{"compound": "interstitial O in a non-crystalline In-Ga-Zn mixed oxide (In:Ga:Zn = 3:2:1 by moles of metal)", "system": "site hosting a peroxide (O–O) dimer at q = 0, O neighbours In at 2.28, 2.43, 2.49 Å and O neighbours In at 2.14, 2.20, 2.43 Å", "method": "HISS", "remark": "a learned potential made the glass; not checked against measurements, and a related check on crystals missed; one site in one model", "(0/2−) transition level below the conduction band [eV]": 1.89, "(0/2−) transition level above the valence band [eV]": 1.46}